{"compound": "BiCuW2O8 (101) surface", "space_group": "P-1", "system": "top layer O, then O and O", "method": "r²SCAN", "displacement of surface oxygen atoms away from the middle of the slab [Å]": -0.02}
{"compound": "La6Ir2O (001) surface", "space_group": "P21/c", "system": "top layer a half-occupied layer of O, then 2 La", "method": "r²SCAN", "displacement of surface oxygen atoms away from the middle of the slab [Å]": -0.46}
{"compound": "aluminum antimonate (100) surface", "space_group": "I41md", "system": "top layer O, then AlSbO2", "method": "r²SCAN", "displacement of surface oxygen atoms away from the middle of the slab [Å]": 0.04}
{"compound": "Y10In3Sn3 (10-11) surface", "space_group": "P-62m", "system": "top layer a half-occupied layer of YIn, then Y", "method": "r²SCAN", "displacement of surface yttrium atoms away from the middle of the slab [Å]": -0.41, "displacement of surface indium atoms away from the middle of the slab [Å]": -0.30}
{"compound": "triple perovskite barium cobalt niobate (0001) surface", "system": "top layer a half-occupied layer of Co, then BaO3", "method": "r2SCAN+U", "displacement of surface cobalt atoms away from the middle of the slab [Å]": -0.54}
{"compound": "LaCr6S8 (11-20) surface", "space_group": "R-3", "system": "top layer S, then CrS", "method": "r²SCAN", "displacement of surface sulfur atoms away from the middle of the slab [Å]": 0.06}
{"compound": "K3BAs2 (110) surface", "space_group": "C2/c", "system": "top layer As, then K", "method": "r2SCAN+rVV10", "displacement of surface arsenic atoms away from the middle of the slab [Å]": -0.22}
{"compound": "BaGaAlTe4 (210) surface", "space_group": "P4/nbm", "system": "top layer BaTe (out of BaGaAlTe2), then Te, GaAlTe (out of BaGaAlTe2) and Te", "method": "r2SCAN+rVV10", "displacement of surface barium atoms away from the middle of the slab [Å]": -0.57, "displacement of surface tellurium atoms away from the middle of the slab [Å]": 0.02}
{"compound": "lithium tetrafluoroantimonate (100) surface", "space_group": "P213", "system": "top layer F, then F, Sb and Li", "method": "r²SCAN", "displacement of surface fluorine atoms away from the middle of the slab [Å]": 0.16}
{"compound": "BaLa2PtO5 (100) surface", "space_group": "P4/mbm", "system": "top layer La, then 2 O", "method": "r²SCAN", "remark": "The ionisation energy lies outside the usual range, so it may be wrong", "displacement of surface lanthanum atoms away from the middle of the slab [Å]": -0.41}
{"compound": "GaV2O5 (001) surface", "space_group": "P-1", "system": "top layer a half-occupied layer of O, then 2 O and GaVO2", "method": "r²SCAN", "displacement of surface oxygen atoms away from the middle of the slab [Å]": -0.26}
{"compound": "Ba2CrO4", "space_group": "P21/c", "system": "(010) surface, ending in half a plane of Ba2O2 over Ba, pattern: 1 of 2 that end so", "method": "r2SCAN+U", "displacement of surface barium atoms away from the middle of the slab [Å]": -0.19, "displacement of surface oxygen atoms away from the middle of the slab [Å]": -0.12}